Computed values

Na<sub>2</sub>LaBiS<sub>4</sub> (No. 10) by r2SCAN+rVV10 → formation energy -1.51 eV/atom
Sr4CoRuO8 (Cmmm) by r2SCAN+U shifted to the HSE06 gap → a-axis refractive index at 589 nm 2.28, refractive index n<sub>b</sub> at 589 nm 2.36, c-axis refractive index at 589 nm 2.28